DFT results

[r²SCAN+rVV10] a free-standing (110) film of 6 cation layers cut from tetragonal (P42/nmc) HfO2, indexed on a 3.6 × 3.6 × 5.2 Å cell, with 2 NH3 taken up on each face per 26 Å² cell (remark: not checked against measurements; it may have no barrier to the lower form; only metastable): mean d(M–NH2) for surface NH2 bonded to 2 cations = 2.24 Å, average Bader charge of surface NH2 bonded to 2 cations = -0.59 e, average M–NH3 bond length for surface NH3 coordinated to 1 cation = 2.40 Å, avg. NH3 Bader charge (at the surface, bound to 1 cation) = 0.05 e, mean bond distance from surface O to its 2 nearest-neighbor cations = 2.05 Å, mean net Bader charge of surface O coordinated to 2 metal atoms = -1.29 e